Relaxed structures from a DFT study of a stack of α-In2Se3 (fourfold side up), α-In2Se3 (fourfold side down) and α-In2Se3 (fourfold side down) (bottom to top) in AcBbA CaAbC BcCaB stacking; sites lettered from the bottom, anions in capitals

They can include metastable forms, forms that only their symmetry keeps from distorting, and reference structures, such as a clean host or a free molecule. Many lattices were held, and may come from another functional.

A free-standing sheet (6 In and 9 Se atoms), relaxed in r2SCAN+rVV10:
15
Lattice="3.4881 -2.0138 0 3.4881 2.0138 0 0 0 41" pbc="T T F"
Se 0 0 7.242
In 4.651 0 8.555
Se 2.325 0 10.243
In 2.325 0 12.752
Se 0 0 13.995
Se 4.651 0 17.124
In 0 0 18.361
Se 0 0 20.876
In 2.325 0 22.552
Se 4.651 0 23.872
Se 2.325 0 27.013
In 4.651 0 28.248
Se 4.651 0 30.763
In 0 0 32.445
Se 2.325 0 33.765

A free-standing sheet (6 In and 9 Se atoms), relaxed in rev-vdW-DF2:
15
Lattice="3.5131 -2.0283 0 3.5131 2.0283 0 0 0 41" pbc="T T F"
Se 0 0 7.232
In 4.684 0 8.568
Se 2.342 0 10.253
In 2.342 0 12.792
Se 0 0 14.06
Se 4.684 0 17.082
In 0 0 18.344
Se 0 0 20.89
In 2.342 0 22.562
Se 4.684 0 23.908
Se 2.342 0 26.952
In 4.684 0 28.211
Se 4.684 0 30.757
In 0 0 32.436
Se 2.342 0 33.779

A free-standing sheet (6 In and 9 Se atoms), relaxed in optB86b-vdW:
15
Lattice="3.505 -2.0236 0 3.505 2.0236 0 0 0 41" pbc="T T F"
Se 0 0 7.229
In 4.673 0 8.567
Se 2.337 0 10.252
In 2.337 0 12.788
Se 0 0 14.06
Se 4.673 0 17.08
In 0 0 18.346
Se 0 0 20.889
In 2.337 0 22.561
Se 4.673 0 23.909
Se 2.337 0 26.951
In 4.673 0 28.214
Se 4.673 0 30.757
In 0 0 32.436
Se 2.337 0 33.782

A free-standing sheet (6 In and 9 Se atoms), relaxed in LDA:
15
Lattice="3.4482 -1.9908 0 3.4482 1.9908 0 0 0 41" pbc="T T F"
Se 0 0 7.534
In 4.598 0 8.849
Se 2.299 0 10.495
In 2.299 0 12.994
Se 0 0 14.244
Se 4.598 0 17.136
In 0 0 18.38
Se 0 0 20.887
In 2.299 0 22.521
Se 4.598 0 23.85
Se 2.299 0 26.769
In 4.598 0 28.01
Se 4.598 0 30.516
In 0 0 32.157
Se 2.299 0 33.479
